GGA-PBE gives neutral interstitial H (H(i)) in orthorhombic ordered Sn0.5Ge0.25Si0.25O2 (space group Cmmm) (24-atom cell) a largest displacement of a host atom of 0.289 Å.